Simulation summary

Formula & Space group & System & Functional & Result & expt. \\
\hline
WMoO$_6$ (tungsten molybdenum oxide) & No. 14 & - & PBEsol & ρ$_{calc}$ 5.883 g cm⁻³; average nearest-neighbor distance 1.897 Å; unit-cell parameter a 5.281 Å; cell parameter along the b axis 5.375 Å; unit cell dimension c 9.151 Å; angle β between the conventional lattice vectors a and c 125.2 deg & - \\
willemite-II Si$_3$N$_4$ & - & -2% biaxial strain parallel to (001) & PBEsol & ρ$_{calc}$ 3.526 g cm⁻³; average nearest-neighbor distance 1.736 Å; smallest first-neighbour distance of nitrogen 1.735 Å; longest N bond length in the first coordination shell 1.741 Å; lattice strain Δd/d$_0$ of the (001) planes 2.238 % & unstrained Si3N4 (phase not stated): density = 3.184 g/cm³ \\
Sc3AlN4 & Pm & - & r²SCAN & ρ$_{calc}$ 3.595 g cm⁻³; average nearest-neighbor distance 2.031 Å; unit-cell parameter a 4.493 Å; cell parameter along the b axis 3.561 Å; unit cell dimension c 6.291 Å; angle β between the conventional lattice vectors a and c 90.04 deg & - \\
NbMo & Pm-3m & - & PBE & ρ$_{calc}$ 9.330 g cm⁻³; average nearest-neighbor distance 2.795 Å; unit-cell parameter a 3.227 Å; avg. NN distance at the Nb site (8 neighbors) 2.795 Å & - \\
ZrWSiN & R3m & - & LDA & ρ$_{calc}$ 9.594 g cm⁻³; average nearest-neighbor distance 2.255 Å; unit-cell parameter a 3.169 Å; unit cell dimension c 18.93 Å; avg. NN distance at the W site (3 neighbors) 2.098 Å & - \\
W$_2$S$_3$Se & No. 187 & P-6m2 ordering, 15% unlike pairs & PBE+D3(BJ) & ρ$_{calc}$ 8.350 g cm⁻³; average nearest-neighbor distance 2.440 Å; unit-cell parameter a 3.183 Å; unit cell dimension c 24.60 Å & - \\
half-Heusler BiCoZr & - & [110] axis strained uniaxially by -1.5% & PBEsol & ρ$_{calc}$ 10.37 g cm⁻³; average nearest-neighbor distance 2.635 Å; smallest first-neighbour distance of bismuth 2.643 Å; longest Bi bond length in the first coordination shell 2.664 Å; mean transverse normal strain 0.463 % & - \\
GeSnO$_4$ & No. 11 & - & PBEsol & ρ$_{calc}$ 5.793 g cm⁻³; average nearest-neighbor distance 1.930 Å; unit-cell parameter a 3.877 Å; cell parameter along the b axis 3.868 Å; unit cell dimension c 9.762 Å; angle β between the conventional lattice vectors a and c 90.46 deg & - \\